otherwise H-covered Si(001) with a (2×1) reconstruction, reaction SiH3Cl(g) → SiH3* + Cl* (dissociative adsorption) at neighbouring atoms of two dimers in one row (bare Si and bare Si), A = 2.36 nm² per surface cell; transition-state theory on r²SCAN+rVV10 (remark: this method missed its lab check on barriers); base-10 logarithm of the rate constant (s⁻¹) at 800 °C, with the adsorbed state as the initial state: 10.6